{"compound": "NaGdHgF6", "space_group": "P3", "method": "hybrid DFT (HSE06)", "calculated energy gap [eV]": 5.38}